HSE gives TlBSe4 [C2/c] a calculated band gap of 1.87 eV.

r²SCAN predicts that Mn2Fe [Cmcm] has a plasma frequency of 3.30 eV, a rms Fermi velocity of 2.95 ×10⁵ m/s, a resistivity times mean free path of 14.8 ×10⁻¹⁶ Ω m², a lowest plasma frequency of 2.98 eV, a highest plasma frequency of 3.53 eV and a resistivity times mean free path along best axis of 12.8 ×10⁻¹⁶ Ω m².

r²SCAN predicts that Sr₂PdHfO₆ [P2₁/c] has an energy above hull of 0.0 meV/atom, a cohesive energy of 5.76 eV/atom, a density of 7.20 g/cm³ and a formation energy with spin-orbit coupling of -2.648 eV/atom.

r²SCAN predicts that CoNiB [Fmmm] has a largest spin moment within a sphere of 1.48 μB.

r2SCAN+rVV10 predicts that BaSnAs₂ [I4̄2d] has a mean Bader charge (Ba) of 1.38 e, a mean Bader charge (Sn) of 0.76 e and a mean Bader charge (As) of -1.07 e.

r²SCAN predicts that Na4PuO4 [C2/m] has an electron mass (at 19° from c) of 0.85 m_e, an electron mass (along b) of 0.93 m_e and an electron mass (at 19° from the normal to the bc plane) of 1.1 m_e.

r²SCAN gives Cu₂AlSe₃ [Cc] a resistivity times mean free path along worst axis of 36.0 ×10⁻¹⁶ Ω m².

r²SCAN gives La₂Ir₂Zn₃ [C2/m] a formation energy of -0.60 eV/atom.

r²SCAN predicts that green phase BaGd₂CuO₅ has an elastic constant (C11) of 230 GPa, an elastic constant (C12) of 79.9 GPa, an elastic constant (C13) of 88.9 GPa, an elastic constant (C22) of 274 GPa, an elastic constant (C23) of 69.3 GPa and an elastic constant (C33) of 178 GPa.

r²SCAN predicts that LaCo₂As₂ [I4/mmm] (remark: metallic, and in good metals electrons carry most of the heat) has an electronic thermal conductivity by Wiedemann Franz at 300 K (PBEsol) of 24 W/(m K), a bulk over shear modulus of 1.76, a longitudinal sound speed of 4.75 km/s, a transverse sound speed of 2.70 km/s, a mean sound speed of 3.01 km/s, a Debye temperature of 346 K and a minimum lattice thermal conductivity of 0.85 W/(m K).

r2SCAN+rVV10 shifted to the HSE06 gap predicts that ZnIn2Te2S2 [P1] has a refractive index at long wavelengths of 2.69, an electronic permittivity of 7.26, a refractive index at 589 nm of 3.06, a birefringence at long wavelengths of 0.140, a birefringence at 589 nm of 0.205 and an onset of direct absorption at 1 per μm of 1.90 eV.

HSE gives In4Sn3 [R-3m] a calculated band gap of 0.00 eV.

r²SCAN predicts that HfTa2Mo [P4/mmm] has a reflectance (450 nm) of 53 %, a reflectance (550 nm) of 55 %, a reflectance (633 nm) of 56 % and a reflectance (650 nm) of 56 %.

Experimentally, HfNiSn (F-43m) has a density of 10.5 g/cm³ (AgAsMg type, powder, X-ray density). r²SCAN gives half-Heusler HfNiSn an energy above hull of 0.0 meV/atom, a cohesive energy of 5.44 eV/atom, a density of 10.54 g/cm³ and a formation energy with spin-orbit coupling of -0.680 eV/atom.

r²SCAN gives Zr₂N [P4₂/mnm] (remark: metallic, and in good metals electrons carry most of the heat) an electronic thermal conductivity by Wiedemann Franz at 300 K of 27 W/(m K), a bulk over shear modulus of 2.57, a longitudinal sound speed of 6.44 km/s, a transverse sound speed of 3.26 km/s, a mean sound speed of 3.65 km/s, a Debye temperature of 430 K and a minimum lattice thermal conductivity of 1.1 W/(m K).

r²SCAN predicts that ZrTiCo₁₁ [Imm2] has an elastic constant (C44) of 53.4 GPa, an elastic constant (C55) of 84.2 GPa and an elastic constant (C66) of 83.8 GPa.

r²SCAN gives Mg2In6Sn [P-1] a colour CIELAB (L*) of 93, a colour CIELAB (a*) of 0.00, a colour CIELAB (b*) of 0.00 and a colour CIELAB (C*) of 0.00.

r²SCAN gives ScFeNiSi₂ [I4̄m2] a states at the Fermi level per eV per atom of its element (Sc 3d) of 0.67, a states at the Fermi level per eV per atom of its element (Fe 3d) of 1.08, a states at the Fermi level per eV per atom of its element (Ni 3d) of 0.48 and a states at the Fermi level per eV per atom of its element (Si 3p) of 0.21.

r²SCAN gives Sr₂Zn₃Si [Fmmm] a unscreened plasma energy of free electrons of 3.12 eV, a least unscreened plasma energy over polarisations of 1.66 eV, a lowest plasmon of 11.22 eV, a plasmonic quality −ε1/ε2 at 633 nm of 0.94, a sunlight absorbed by an opaque piece of 40 % and a daylight through a 10 nm film of 47 %.

r²SCAN predicts that Ca₂AmSbO₆ [Pc] has a volume of 13.4 Å³/atom.

r²SCAN predicts that HfMnRu₂ [P4/mmm] has a wavelength (dip in reflectance) of 540 nm and a reflectance (dip in reflectance) of 49 %.

r2SCAN+rVV10 predicts that C15H13N3O2 [P-1] has a formation energy of -0.13 eV/atom.

r²SCAN gives Li₂IrCuH₆ [P3̄m1] an electrons per atom (filled shells, Ir 5d) of 8.2, a band centre from the valence band top (filled shells, Ir 5d) of -3.73 eV, an electrons per atom (filled shells, Cu 3d) of 9.8, a band centre from the valence band top (filled shells, Cu 3d) of -1.47 eV, an electrons per atom (filled shells, H 1s) of 1.3 and a band centre from the valence band top (filled shells, H 1s) of -5.01 eV.

r²SCAN gives Ta₅Nb₄Ru [P4/mmm] a bulk modulus of 204 GPa.